First-principles data

According to PBEsol, for the best-conducting or the mean polarisation, CaZn2Al2 (I4/mmm) (wavelength: 633, thickness: 10) has a lowest plasmon energy (best-conducting or mean polarization) of 12.65 eV.